First-principles data

r²SCAN gives Zr2AlN (Pmmn) a shear modulus of 100 GPa and a Young's modulus of 248 GPa.

r²SCAN gives rhombohedral Ru2Rh3 (R-3m) a shear modulus of 152 GPa and a Young's modulus of 390 GPa.

r²SCAN predicts that tetragonal YHfRu2 (P4/mmm) has a volume of 18.1 Å³ per atom.

r²SCAN gives Fe3Pt2Ga (Immm) a volume of 13.6 Å³ per atom.

r²SCAN+rVV10 predicts that rhombohedral HgSn6As18 (R-3m) has a computed band gap of 0.00 eV.

r²SCAN gives Co2BeSi (Fm-3m) a volume of 9.4 Å³ per atom.

r²SCAN gives the (101) face of monoclinic Mo15As11 (Cm) a surface energy of 1.02 J/m².

r²SCANh gives tetragonal Tl3Cu7Mg16Al6Se32 (P-42m) a computed band gap with spin-orbit coupling of 1.59 eV, a density of 4.30 g/cm³ and an energy above competing phases of 46 meV/atom.

HSE06+D3 predicts that rhombohedral Y2NiBi2 (R3m) has a volume of 24.6 Å³ per atom.

r²SCAN predicts that tetragonal NiZn5As4 (P-42m) has a bulk modulus of 69 GPa.

HSE gives tetragonal Zn8P2SeS3Br2 (P-4) a volume of 22.1 Å³ per atom.

r²SCAN predicts that orthorhombic NaCaIr2O6 (Pmmn) (remark: the magnetic order is undecided) has a magnetic moment of 0.24 μB per atom.

r²SCAN predicts that rhombohedral LuScAs2 (R-3m) has a density of 7.08 g/cm³, an energy above competing phases of 6 meV/atom, a cohesive energy of 5.16 eV/atom and a states at Fermi level of 0.10 per eV per atom.

HSE06 with spin-orbit coupling predicts that K3Na2In4I9 (Immm) has a computed band gap of 1.79 eV.

r²SCAN predicts that the (102) face of tetragonal AcPd2As2 (I4/mmm) has a work function of 4.05 eV.

r²SCAN gives orthorhombic PbTcO3 (Imma) a density of 9.29 g/cm³, an energy above competing phases of 12 meV/atom and a cohesive energy of 5.02 eV/atom.